Simulation summary

According to MACE-MPA-0 (machine-learned potential), a (100) slab of Cu2Ge [P4/nmm] (9.2 Å thick layer) has a surface energy of 1.0 J/m².
According to PBEsol+D3, the (100) surface of Sn2Ge3C [Imm2] (9.7 Å film) (remark: doubtful: it includes the strain energy of another functional's geometry) has a surface energy of 0.7 J/m².
According to HSE06 hybrid DFT, a (010) slab of AsBa2GeN [P21/m] (6.3 Å thick layer) has a surface energy of 0.4 J/m².
According to HSE06 hybrid DFT, the (110) surface of SrPdTe [I41md] (4.7 Å film) has a surface energy of 0.5 J/m².
According to HISS, a (11-20) slab of Hg2MgTe5Zn2 [R3m] (6.7 Å thick layer) (remark: doubtful: it includes the strain energy of another functional's geometry) has a surface energy of 0.3 J/m².
According to HSE06 hybrid DFT, a (10-10) slab of C14 Laves phase BaMg2 (17.0 Å thick layer) (remark: doubtful: it includes the strain energy of another functional's geometry) has a surface energy of 0.5 J/m².
At the r2SCAN+D3(BJ) level, a (010) slab of Au2ORb4 [C2/m] (4.3 Å thick layer) shows a surface energy of 0.3 J/m².
According to HSE06 hybrid DFT, the (101) surface of ScZr2Zn3 [P4/mmm] (12.4 Å film) (remark: doubtful: it includes the strain energy of another functional's geometry) has a surface energy of 1.8 J/m².